DFT results

Q: What does GFN1-xTB (tight binding) give for Mo2SSe3 (space group P3m1) (+2.4% uniaxial strain along [0001]) (remark: doubtful: it relaxed to a cell whose proportions differ from the given one's by over 8%)?
A: The harmonic average of the effective mass of holes over crystal directions is 1.591 m0, the strain energy per atom is 2.265 meV atom⁻¹ and the uniaxial stress (+ tensile, − compressive) is 1.409 GPa.